Calculated properties

optB88-vdW//r2SCAN+rVV10 gives an inhibitor layer of butylphosphonic acid (bound by BuPO3H2 + OH* → PC4H10O3* + H2O) on monoclinic ZrO₂(1̄11), hydroxylated (4.5 bridging OH per nm²) (simulation cell cross-section 1.33 nm²) (remark: r2SCAN+rVV10 missed its lab check on layers' densities and losses) a reaction energy per added molecule (from 0 to 0.8 per nm²) of -1.81 eV, a reaction energy per added molecule (from 0.8 to 1.5 per nm²) of -2.31 eV, a reaction energy per added molecule (from 1.5 to 2.3 per nm²) of -2.58 eV, a reaction energy per added molecule (from 2.3 to 3 per nm²) of -1.16 eV, a reaction energy per added molecule (from 3 to 3.8 per nm²) of -1.41 eV and a reaction energy per added molecule (from 3.8 to 4.5 per nm²) of -1.43 eV. PBEsol on r2SCAN+rVV10 geometries predicts that a T-phase (P4mm) BaTiO₃ (001) layer between two grounded Pt (001) contacts (17 cation layers, TiO₂-terminated, -3% biaxial strain, fcc Pt strained to match the film, abrupt interfaces, single domain) (remark: the same calculation in HSE06 missed its lab check; a band edge is near the Fermi level in r2SCAN+rVV10, so carriers may spill into the film) has an electron barrier (interface that the polarization points away from) of 0.49 eV, an electron barrier (interface that the polarization points toward) of -0.12 eV, a hole barrier (interface that the polarization points away from) of 1.39 eV and a hole barrier (interface that the polarization points toward) of 2.00 eV. HSE06 predicts that the Os_C defect in cubic diamond (C) (net magnetization 1 μB (q = +1), 0 μB (q = 0)) (remark: from an extrapolated curve; such barriers missed their lab check, and real ones can be far lower) has a classical capture barrier from the configuration-coordinate curves (hole capture at charge 0) of 0.87 eV. optB88-vdW//rev-vdW-DF2 predicts that the reaction Ru(dmbd)(CO)3(g) + 3 H2(g) → Ru(s) + 2 C2H4(g) + 3 CO(g) + 2 CH4(g) (dmbd: 2,3-dimethylbutadiene) (remark: this method missed its lab check, putting depositions too far uphill) has an electronic reaction energy of 1.66 eV, a reaction free energy with each gas at 1 bar (200 °C) of -0.60 eV, a reaction free energy with each gas at 1 bar (300 °C) of -1.10 eV and a reaction free energy with each gas at 1 bar (400 °C) of -1.58 eV. r2SCAN gives an O atom (neighbours Ga at 1.84 Å (which has 3 O), Zn at 1.97 Å (4 O), In at 2.07 Å (5 O); 2.83 Å from the defect) at an O vacancy (charge +1; the missing O was bonded to 1 In, 1 Ga and 1 Zn; nearest metals Ga at 1.6 Å, Zn at 2.4 Å, In at 3.3 Å, Zn at 3.3 Å and Zn at 3.4 Å) in InGaZnO₄ in a low-density amorphous state at 5.24 g/cm³ (remark: not checked against measurements; a learned potential made the glass; this form is never the stable one in HSE06) an isotropic ¹⁷O hyperfine coupling of -51.1 MHz, a principal ¹⁷O hyperfine value (smallest in size) of -37.8 MHz, a principal ¹⁷O hyperfine value (middle in size) of -38.7 MHz and a principal ¹⁷O hyperfine value (largest in size) of -76.7 MHz. PBEsol gives an ordered alloy with Be substituting for 1 of 8 Ga atoms in GaAs [#216] (neutral Ga₇BeAs₈ supercell, space group F4̄3m, (111)[112̄] shear, all other stress components relaxed) a true shear stress (at 21% shear strain) of 4.55 GPa, a true shear stress (at 24.5% shear strain) of 4.92 GPa, a true shear stress (at 28% shear strain) of 5.19 GPa, a true shear stress (at 31.5% shear strain) of 5.30 GPa, a true shear stress (at 35% shear strain) of 5.24 GPa and a true shear stress (at 38.5% shear strain) of 5.08 GPa. optB88-vdW//rev-vdW-DF2 predicts that the reaction Ru(acac)2(CO)2* → Ru(acac)(CO)2* + acac* on Al-terminated RuAl(100) (acac: acetylacetonate) (remark: the same calculation in rev-vdW-DF2 missed its lab check) has an activation barrier from the adsorbed reactant of 0.46 eV and an energy of the transition state relative to the gas-phase reactant of -3.81 eV. PBEsol on HSE06 geometries gives a Si vacancy (charge 0; 0.6 Å into the Si from the interface; nearest its centre are Si at 1.3 Å, O at 1.4 Å and O at 2.1 Å) in a stack of Si4O5N2 on Si(001) (remark: atoms' shifts narrowly missed their lab check; one small model of the interface; atoms move off their sites) an initial-state Si 2p binding-energy shift caused by the defect (one atom 3.7 Å from the defect's centre) of 0.03 eV, an initial-state Si 2p binding-energy shift caused by the defect (one atom 3.8 Å from the defect's centre) of -0.12 eV, an initial-state Si 2p binding-energy shift caused by the defect (one atom 3.9 Å from the defect's centre) of 0.17 eV, an initial-state O 1s binding-energy shift caused by the defect (one atom 4.0 Å from the defect's centre) of 0.04 eV and an initial-state N 1s binding-energy shift caused by the defect (one atom 4.0 Å from the defect's centre) of 0.08 eV. RPBE//r2SCAN+rVV10 predicts that the reaction O(g) → O(surface) on O adsorbed on clean Cu(110), coverage 16.7 nm⁻² (0.72 nm^2 surface supercell) (remark: r2SCAN+rVV10 missed its lab check; a rebuilt layer, which a real surface needn't reach; r2SCAN+rVV10's magnetism here may be an artefact) has a mean reaction energy (from zero up to this coverage) of -3.89 eV. r2SCAN+rVV10 gives the reaction PH3(g) + H* → PH2* + H2(g) (exchange with a surface group; the two bonds swap partners) at a surface Si atom on H-covered Si0.5Ge0.5(001)-2×1, strained to the lattice of Si (−2.0%) (2.36 nm² cell) (remark: one random arrangement of the alloy) a length of the new P-Si bond in the product of 2.27 Å. r2SCAN + T-matrix and Boltzmann transport gives P on Mg's site in MgO [Fm-3m] (charge +1, no free-carrier scattering, 1e20 defects/cm³) (remark: this method missed its lab check on dopants that give free carriers; the defect's scattering is probably a little low) a mean phonon-defect scattering rate (2 THz) of 0.74 ns⁻¹, a mean phonon-defect scattering rate (3 THz) of 3.8 ns⁻¹, a mean phonon-defect scattering rate (4 THz) of 13 ns⁻¹, a mean phonon-defect scattering rate (6 THz) of 120 ns⁻¹, a mean phonon-defect scattering rate (8 THz) of 150 ns⁻¹ and a mean phonon-defect scattering rate (12 THz) of 180 ns⁻¹. r2SCAN+rVV10 gives BuOH adsorbed on TiN(111), with a full layer of O in the places of the next N (adsorbed without dissociation, 1.08/nm²) (remark: an idealized termination; a bond of the surface opens) a shortest bond from adsorbate O to surface Ti of 2.05 Å and a largest change in C-O bond length on adsorption of 0.047 Å. r2SCAN predicts that the Os_Si defect in beta-Si₃N₄ (net magnetization 2 μB (q = -4), 1 μB (q = -5), metastable geometry for q = -5) (remark: one charge is never the lowest (negative U); the spin is unsure; an unsure charge correction) has a mass-weighted displacement ΔQ between the charge states (-4/-5) of 3.50 amu^½ Å and a largest displacement of an atom between the charge states (-4/-5) of 0.46 Å. rev-vdW-DF2 gives RuCl₃ adsorbed at the Ru/Si-terminated (110) face of CsCl-type RuSi a shortest bond from adsorbate Ru to surface Si of 2.37 Å, a shortest bond from adsorbate Ru to surface Ru of 2.86 Å, a shortest bond from adsorbate Cl to surface Ru of 2.37 Å and a longest Ru-Cl bond length within the adsorbate of 2.37 Å. r2SCAN-D4//ωB97X-D3(BJ) gives the gas-phase DEA reaction MoCl₂(CO) + e⁻ → MoCl(CO) + Cl⁻ (remark: not checked against measurements; a ground state's spin is unsure) a thermochemical threshold energy at 0 K of 0.03 eV. RPBE gives V_O near the interfaces of a HfO₂/SiO₂ bilayer on Si(001) (1.1 Å into the amorphous HfO2 from interface 2, the first interface of SiO2 with HfO2, total charge 0, reaction: the O vacancy + H2 → 2 H on its cations) (remark: one path at one site in one model; the H2 is bound to the site; a doubtful saddle; no saddle lies above both ends; not checked against measurements) a reverse barrier of 2.31 eV.